First-principles data

| Crystal | Symmetry | Case | Method | Result |
|---|---|---|---|---|
| InGa2Al3P6 | P-4m2, tetragonal | - | DFT (PBEsol) | theoretical maximum bandgap in the neighbourhood of the Fermi energy 1.448 eV; theoretical energy of the lowest unoccupied state relative to the highest occupied state 1.448 eV |
| Zr5Ru4Cu | P4/mmm | - | DFT-LDA | theoretical E_g 0.00 eV |
| Nb5W2Mo5 | C2/m, monoclinic | neutral Mo vacancy (next to 2 Mo and 6 Nb), 36-atom supercell | r2SCAN meta-GGA | average outward displacement of the defect's nearest neighbors -0.055 Å; displacement d_max of the most displaced host atom 0.075 Å |
| CuIr3In8 | Pm-3m, cubic | - | HSE06 hybrid DFT | theoretical E_g 0.00 eV |